transition-state theory on ωB97M-V//r2SCAN+rVV10 predicts that the etch step (*O)(*Si)(*SiH)SiF + HF(g) + H2O(g) → (*O)(*Si)SiF2 + *SiH2 + H2O(g) (HF breaking the Si-Si dimer bond, with H2O as the proton's relay; O inserted in one of its back bonds) on silicon (100)-(2×1) with a single hydrogen on each dimer atom (1.18 nm² supercell) (remark: r2SCAN+rVV10 missed its lab check on barriers) has a log10 of the surface reaction rate constant in s⁻¹ at 25 °C, from the adsorbed state of -8.8, a log10 of the surface reaction rate constant in s⁻¹ at 250 °C, from the adsorbed state of -0.4 and a log10 of the surface reaction rate constant in s⁻¹ at 600 °C, from the adsorbed state of 4.0.